Calculated properties

Q: What does r²SCAN give for substitutional Cl at the O site in low-density amorphous InGaZnO₄ (ρ = 5.24 g/cm³) (remark: a learned potential made the glass; not checked against measurements)?
A: The σ(ΔE_rxn) over sites for filling V_O from ½Cl₂ (q = 0 → +1, EF = EC) is 0.45 eV and the σ(ΔE_rxn) over sites for filling V_O from ½Cl₂ (q = +2 → +1, EF = EC) is 0.52 eV.